formula  space group  system  functional  E_surf [J/m^2]
Cr3Si4 (1 1 2)  I4/mmm, tetragonal  non-spin-polarized  GGA-PBEsol  2.37
Y2AuZn16 (10-11)  R3m, rhombohedral  -  r²SCAN  1.25
K4Hf5O12 (10-11)  P-3m1, trigonal  -  r2SCAN+rVV10  1.18
FeNi3Be2 (2 0 3)  P4/mmm, tetragonal  -  r²SCAN  2.66